r2SCAN meta-GGA run on CuSiO3 (Pmma), neutral O vacancy finished: vacancy-induced change in total magnetic moment = 0.00 μB
r2SCAN meta-GGA run on Bi2S2Te (R3m) finished: splitting between the spin-up and spin-down conduction band minima = 0.00 eV, splitting between the lowest and next conduction bands at the conduction band minimum = 0.90 eV, minimum splitting between the top two valence bands near the VBM = 0.51 eV, effective hole mass m_h* along the direction of smallest mass = 0.36 m0, maximum eigenvalue of the hole effective-mass tensor = 0.70 m0, energy separation between the VBM and the opposite-spin valence band edge = 0.00 eV
r2SCAN meta-GGA run on CaLa2Te4 (I-42d) finished: minimum swap energy ΔE_swap over pairs of unlike atoms = 0.06 eV
r2SCAN meta-GGA run on Hf2Sb5ZnZr8 (I422) finished: G = 58 GPa, elastic modulus = 151 GPa
HSE06 hybrid DFT run on Ba24MoO48W7 (Fm-3m) finished: formation enthalpy = -2.61 eV/atom
HSE06 hybrid DFT run on Na2GeO3 (sodium metagermanate) (Cmc2_1) finished: calculated energy gap = 4.90 eV
the study of adsorption in HSE06+D4 (starting from r²SCAN's structures) run on (110) AgCuGeTe4Zn surface (I-4) (remark: at this coverage) finished: ΔE_ads of H (HSE06-D4) = 0.38 eV
PBEsol, for its lowest face run on Sc4SeTe2 (R-3m) finished: surface energy γ = 0.44 J/m2, WF = 3.51 eV